Computed values

With HSE06@PBE, we obtain for SnC in P3m1 a theoretical VBM–CBM gap of 1.43 eV.

With PBE0@PBE, we obtain for orthorhombic Hf₂PbBaO₆ in Pmm2, orthorhombic a theoretical VBM–CBM gap of 5.69 eV.